Compound, Symmetry, Case, Functional, Remark, Surface energy σ [J m-2]
(11-22)-oriented AlRuSc surface, "P-6m2, hexagonal", -, DFT-r2SCAN, -, 1.45
Sm2Ir3Ga9, Cmcm, (001) surface, DFT-r2SCAN, -, 1.42
HgSnSe, Cmme, (021) surface, r2SCAN+rVV10, -, 0.36
(100)-oriented Zn4Si2O7(OH)2·H2O surface, "Imm2, orthorhombic", -, DFT-r2SCAN, -, 0.74
MgTa2O6, Pbcn, (211) surface, DFT-r2SCAN, -, 1.22
(110)-oriented Heusler Pt2ScSn surface, -, -, DFT-r2SCAN, -, 1.00
(11-1)-oriented Sc5Te8 surface, "C2/m, monoclinic", -, r2SCAN+rVV10, -, 0.48
(30-32)-oriented TmZr5 surface, "P-62m, hexagonal", -, DFT-r2SCAN, -, 1.81
(230)-oriented As12Be8P4SiSn7 surface, "P1, triclinic", -, DFT-r2SCAN, may be polar, 0.94
V3B2, P4/mbm, (111) surface, DFT-r2SCAN, -, 3.81
(101)-oriented ErMnSi surface, "Pnma, orthorhombic", -, DFT-r2SCAN, -, 1.41
(101)-oriented GeSc5Te5 surface, "C2/m, monoclinic", -, r2SCAN+rVV10, -, 0.64
Tb2Ti2O7, Fd-3m, (111) surface, DFT-r2SCAN, may be polar, 1.45
(031)-oriented BRh3 surface, "Pnma, orthorhombic", -, DFT-r2SCAN, -, 2.20
Ta4Nb2W3, P-3m1, (11-20) surface, DFT-r2SCAN, -, 2.75
(210)-oriented GeNiZr surface, "Pnma, orthorhombic", spin-unpolarized, DFT-r2SCAN, -, 1.83
(010)-oriented AgCd2GaS4 surface, "P2, monoclinic", -, DFT-r2SCAN, -, 0.44
(21-31)-oriented O12RuY6 surface, "R-3, rhombohedral", -, DFT-r2SCAN, -, 0.91
(001)-oriented CoGeLa surface, "P4/nmm, tetragonal", spin-unpolarized, DFT-r2SCAN, -, 0.39
(121)-oriented perovskite CeO3V surface, "Pnma, orthorhombic", -, DFT-r2SCAN, -, 1.31
(20-21)-oriented RuSiZr surface, "P-62m, hexagonal", -, DFT-r2SCAN, -, 2.22
(010)-oriented La4Nd4O7S4 surface, "Cm, monoclinic", -, DFT-r2SCAN, -, 0.89
(110)-oriented Ag2CdGeS4 surface, "Pmn21, orthorhombic", -, r2SCAN+rVV10, -, 0.40
(112)-oriented Ag2AsCuO4 surface, "P1, triclinic", -, DFT-r2SCAN, -, 0.46
(102)-oriented GeHfS3 surface, "Pnma, orthorhombic", -, r2SCAN+rVV10, -, 0.23
AgAlSnS4, P4322, (110) surface, DFT-r2SCAN, -, 0.46
(061)-oriented Be2GaTi2 surface, "Cmmm, orthorhombic", -, DFT-r2SCAN, -, 2.34
La3CuGeS7, P63, (0001) surface, DFT-r2SCAN, may be polar, 0.77
(100)-oriented Mg7O32Sc16Zn surface, "P-43m, cubic", -, DFT-r2SCAN, may be polar, 1.94
Sr2CaTi3O9, P4/mmm, (110) surface, DFT-r2SCAN, may be polar, 3.74
(10-10)-oriented CGeHf2 surface, "P63/mmc, hexagonal", -, DFT-r2SCAN, -, 1.81
(011)-oriented MoO6RbSb surface, "Ima2, orthorhombic", -, DFT-r2SCAN, perhaps lowered by a distortion, 0.74